Q: What does SevenNet-l3i5+D3(BJ) (machine-learned potential) give for ordered K0.75Na0.25NbO3 (space group No. 229)?
A: The elastic Debye temperature is 670.9 K.

Q: What does WC give for the (100) surface of Nb1 Si2 Ta2 (space group No. 127) (thickness t = 13.4 Å) (remark: doubtful: it includes the strain energy of another functional's geometry)?
A: The surface energy is 2.7 J/m².